DFT results

polar orthorhombic Hf0.5Zr0.5O2 (space group 29) with cation-site Ga at 6.25% and compensating O vacancies on 1.56% of the O sublattice, (111) film at +2% biaxial strain, one quasi-random Hf15Zr15Ga2O63 cell, uniform polarization reversal with oxygen crossing the cation planes, through Pbcm by DFT-LDA (remark: not checked against measurements) => polarization switching barrier 156.6 meV per formula unit, energy of the switched state relative to the initial state, with the dopant sites unchanged 12.0 meV per formula unit, Ps = ΔP/2 along the c axis 73.2 μC/cm²
wurtzite Ga0.75Sc0.25N alloyed with Gd at 2.08% of the cation sites, stress-free, one quasi-random Ga35Sc12GdN48 cell, uniform polarization reversal through the layered hexagonal structure by DFT-LDA (remark: not checked against measurements) => polarization switching barrier 243.9 meV per formula unit, energy of the switched state relative to the initial state, with the dopant sites unchanged 4.9 meV per formula unit
Ca-Si co-doped wurtzite Al0.67Sc0.33N with 4.17% Ca and 4.17% Si on the cation sites, stress-free, one quasi-random Al28Sc16Si2Ca2N48 cell, uniform polarization reversal through the layered hexagonal structure by r2SCAN+rVV10 (remark: not checked against measurements) => polarization switching barrier 94.0 meV per formula unit, energy of the switched state relative to the initial state, with the dopant sites unchanged 8.3 meV per formula unit, Ps = ΔP/2 along the c axis 110.9 μC/cm²
ZrO2 in the polar orthorhombic Pca2_1 structure with Gd replacing 12.5% and Si replacing 6.25% of the cations, charge-balanced by vacancies on 3.12% of the O sites, stress-free, one quasi-random Zr26Gd4Si2O62 cell, lowest unconstrained path found for polarization reversal in 32 formula units by r²SCAN (remark: not checked against measurements; the polar phase is strongly distorted; may be too low) => polarization switching barrier 73.0 meV per formula unit